Computed values

DFT-PBEsol predicts that monoclinic zirconia (P21/c, no. 14) (-4.5% isotropic strain within the (001) plane) has a hole mass (harmonic mean over directions) of 1.000 m_e, an energy relative to the unstrained cell of 59.72 meV/atom and a mean in-plane stress, positive in tension of -18.46 GPa.